Computed values

formula & symmetry & case & method & calculated Eg [eV] \\
\hline
tetragonal Li4OBr2 & I4/mmm & under biaxial strain of +2% in the (110) plane, other dimensions fixed & r2SCANh & 6.0 \\
monoclinic BeCd5S3Te3 & Cm & biaxially strained by -2.4% in the (001) plane & HSE06 & 1.6 \\
orthorhombic Zn4HgS3Se2 & Imm2 & - & LDA & 0.8 \\
orthorhombic RuW5Mo6 & Immm & - & MGGAC & 0.0 \\